Simulation summary

Compound & Space group & Method & Relative change in magnetic moment per unit volumetric strain, (dM/M)/(dV/V) & Modulus of hydrostatic compression [GPa] \\
\hline
Co₃PtSc₄ & Pmmm, orthorhombic & r2SCAN & 1.71 & 113 \\